| formula | space group | method | remark | result |
|---|---|---|---|---|
| monoclinic TlFeS$_2$ | C2/m, no. 12 | r²SCAN | - | electron effective mass m* parallel to the reciprocal axis a* 3.1 m_e; effective mass of electrons along the crystallographic b axis 3.4 m_e; electron effective mass along the c axis 4.4 m_e |
| monoclinic Sc$_3$MgN | C2/m, no. 12 | r²SCAN | metallic, and in good metals electrons carry most of the heat | ratio of bulk modulus to shear modulus 1.83; longitudinal speed of sound 6.52 km/s; transverse wave speed c$_T$ 3.67 km/s; Debye velocity 4.08 km/s; characteristic Debye temperature Θ 455 K; κ$_L$,min 1.1 W/m·K |
| monoclinic Rh$_3$Sb$_2$As$_2$ | P2$_1$/c, no. 14 | r²SCAN | - | theoretical band gap 0.00 eV |
| trigonal CoRe$_2$O$_8$ | P$\bar{3}$m1, no. 164 | r²SCAN+U+rVV10 | - | mean Co Bader volume 8.8 Å^3; mean Re Bader volume 11.6 Å^3; mean O Bader volume 16.8 Å^3 |
| rhombohedral InSn$_3$I$_8$ | R$\bar{3}$m, no. 166 | r²SCAN+rVV10 | - | In 5s PDOS at E$_F$ (states/eV/In atom) 0.54; In 5p PDOS at E$_F$ (states/eV/In atom) 0.002; Sn 5s PDOS at E$_F$ (states/eV/Sn atom) 0.003; Sn 5p PDOS at E$_F$ (states/eV/Sn atom) 0.008; I 5p PDOS at E$_F$ (states/eV/I atom) 0.087 |
| tetragonal PdPt$_2$Zn$_3$ | P4/mmm, no. 123 | r²SCAN | - | first-neighbor distance r(Pd–Zn) 2.64 Å; first-neighbor distance r(Pt–Zn) 2.65 Å |
| TaO2Br | Cmcm | r²SCAN+rVV10 shifted to the HSE06 gap | - | RI at 589 nm (along a) 2.40; index of refraction along b at a wavelength of 589 nm 2.25; real part of the refractive index for E ∥ c at 589 nm 2.32 |
| tetragonal Hf$_4$AlP | P4/mcc, no. 124 | r²SCAN | - | Hf 5d PDOS per atom integrated over occupied states 3.1; centroid of the occupied Hf 5d PDOS (E$_F$ = 0) -1.63 eV; Al 3p PDOS per atom integrated over occupied states 2.4; centroid of the occupied Al 3p PDOS (E$_F$ = 0) -2.44 eV; P 3p PDOS per atom integrated over occupied states 3.6; centroid of the occupied P 3p PDOS (E$_F$ = 0) -4.56 eV |
| cubic TaNb$_2$Ru | F$\bar{4}$3m, no. 216 | r²SCAN | - | imaginary dielectric function ε$_2$ (interband only) at 3 eV 22; imaginary dielectric function ε$_2$ (interband only) at 5 eV 16 |
| trigonal Cs$_2$RbSb$_2$Br$_9$ | P$\bar{3}$m1, no. 164 | r²SCAN+rVV10 | - | V$_{zz}$(Cs) 0.38 ×10²¹ V/m²; electric field gradient asymmetry η at the cesium nucleus 0.00; magnitude of C$_Q$(Cs) 0.032 MHz; maximum cesium nuclear quadrupole resonance (NQR) frequency 0.007 MHz; V$_{zz}$(Rb) 0.154 ×10²¹ V/m²; electric field gradient asymmetry η at the rubidium nucleus 0.00 |
| tetragonal Ag$_2$PbF$_4$ | I4$_1$/amd, no. 141 | r²SCAN shifted to the HSE06 gap | - | n$_{⊥c}$ (λ = 589 nm) 1.85; real part of the refractive index for E ∥ c at 589 nm 1.89 |
| monoclinic Na$_3$Mn$_2$CrS$_6$ | C2/m, no. 12 | r²SCAN | - | energy above the ground-state hull 22 meV/atom; energy of cohesion 3.74 eV/atom; ρ 3.21 g/cc |
| ScHf2Co9 | R-3m | r²SCAN | - | Bader partial charge averaged over Sc sites 1.60 e; Bader partial charge averaged over Hf sites 1.47 e; Bader partial charge averaged over Co sites -0.50 e |
| trigonal MnVAsO$_6$ | P$\bar{3}$1c, no. 163 | r²SCAN+U | - | μ$_{0M}$ 0.62 T |
| orthorhombic Na$_3$BaSr$_2$BiSb$_2$ | Amm2, no. 38 | r²SCAN+rVV10 shifted to the HSE06 gap | - | RI at 589 nm (along a) 3.58; index of refraction along b at a wavelength of 589 nm 4.13; real part of the refractive index for E ∥ c at 589 nm 3.98 |
| orthorhombic Y$_2$(CO$_3$)$_2$(C$_2$O$_4$)·2H$_2$O | Cmcm, no. 63 | r²SCAN+rVV10 | - | Bader partial charge averaged over Y sites 2.35 e; Bader partial charge averaged over H sites 0.65 e; Bader partial charge averaged over C sites 2.07 e; Bader partial charge averaged over O sites -1.30 e |